{"formula": "thallium-doped SnS with a dopant concentration of 10^19.25 cm⁻³, grown at 250 °C and anion share 1", "xc": "r2SCAN", "log10 of the free hole concentration p in cm⁻³": 19.39, "dopant supersaturation [eV]": -0.108}
{"formula": "3DMAS at 100 °C", "xc": "PBE-D3", "reaction energy E_rxn on the oxide substrate [eV]": -0.71, "log (base 10) of the selectivity factor for oxide": 7.26, "log10 of the exposure required to coat the hole, in Pa·s": 5.33, "decimal logarithm of the fractional coverage on the more slowly coated surface": -6.78}
{"formula": "H₃CO–Si–Si–Cl dimer under +1% strain", "xc": "r2SCAN ΔSCF with a full core hole", "ΔBE(Si 2p, left atom) [eV]": 0.68, "right-atom Si 2p core level shift [eV]": 0.77}
{"formula": "TbCo₂In", "sg": "Pmma", "xc": "r²SCAN", "formation energy from the elements [eV/atom]": -0.30}
{"formula": "PaTe", "sg": "R3̄m", "case": "(011̄2) surface", "xc": "r²SCAN", "vacuum work function [eV]": 2.97}
{"formula": "GaInAs₂ at a strain of −2%", "xc": "HSE with spin-orbit coupling, exact exchange interpolated by composition", "energy offset of the lowest satellite valley (X or L) [eV]": 0.529}
{"formula": "LaNiGa₂", "sg": "Cmcm", "case": "(010) surface", "xc": "PET-MAD (on structures that it relaxed, not DFT)", "dissociative adsorption barrier of gas-phase NH₃ (MLIP, on MLIP-relaxed structures) [eV]": 0.00, "NH₃ dissociation barrier from the adsorbed state, with energies and relaxed structures from a machine-learned interatomic potential [eV]": 0.55}
{"formula": "LaBi2SbO6", "sg": "P2/c", "xc": "r²SCAN", "ρ_calc [g/cm³]": 7.06, "signed distance to the hull of all other phases (positive above) [meV atom⁻¹]": 39, "cohesive energy of the solid [eV/atom]": 4.75}